First-principles data

Formula; Space group; System; Method; Remark; Result; measured
scandium aluminum oxide (ScAlO3); Pm-3m; -; DFT-PBEsol; -; "hole mass (harmonic mean over directions) 0.629 m_e; shear modulus (Hill average) 139.1 GPa; Young's modulus (Hill average) 343.6 GPa; elastic constant C11 421.8 GPa; elastic constant C12 113.9 GPa; elastic constant C44 129.9 GPa"; ScAlO3 (perovskite, Pnma): shear modulus = 140 GPa (isotropic aggregate)
scandium indium nitride (ScInN2); Cmmm; superlattice period 1 + 1; DFT (LDA); doubtful; hole mass (harmonic mean over directions) 1.647 m_e; -
In3GaSe2S2; Pm; -; DFT-r2SCAN; -; hole mass (harmonic mean over directions) 0.408 m_e; -
MnZnMo2O8; P2; 1 + 1 superlattice; DFT-r2SCAN; doubtful; hole mass (harmonic mean over directions) 1.574 m_e; -
aluminum niobium vanadium oxide (Al2NbVO8); F-43m; superlattice period 1 + 1; DFT-r2SCAN; -; hole mass (harmonic mean over directions) 1.568 m_e; -
rubidium aluminum arsenide (RbAlAs); C2/m; -; MS1; -; hole mass (harmonic mean over directions) 0.489 m_e; -
magnesium mercury sulfide (MgHgS2); I-42d; -; PBEsol+D3; -; hole mass (harmonic mean over directions) 0.481 m_e; -
tin selenide (SnSe2); I-42d; -; DFT-HSE06; -; hole mass (harmonic mean over directions) 0.565 m_e; -
LuScH2Br4; P-3m1; 2 + 2 superlattice; rev-vdW-DF2; -; hole mass (harmonic mean over directions) 1.989 m_e; -
rubidium scandium selenide (RbScSe2); R3m; -; DFT-PBEsol; -; hole mass (harmonic mean over directions) 0.448 m_e; -
Ca2Mg4Se3S3; P2/m; superlattice period 1 + 1; TASK; -; hole mass (harmonic mean over directions) 0.545 m_e; -
scheelite-type BaWO4; I41/a; -; DFT-PBEsol; doubtful; hole mass (harmonic mean over directions) 2.914 m_e; -
K2BiSbS2Te2; Pm; 1 + 1 superlattice; DFT-HSE06; doubtful; hole mass (harmonic mean over directions) 0.913 m_e; -
yttrium tantalum niobium oxide (Y2TaNbO8); P2/c; superlattice period 2 + 2; DFT-r2SCAN; -; "hole mass (harmonic mean over directions) 1.839 m_e; median energy of the optical transitions 8.908 eV"; -
CsKRbAu3As2; R-3m; superlattice period 2 + 2; DFT-r2SCAN; -; hole mass (harmonic mean over directions) 0.586 m_e; -
NaAgCu2Zr2S6; C2/m; superlattice period 2 + 2; DFT-PBEsol; doubtful; hole mass (harmonic mean over directions) 0.526 m_e; -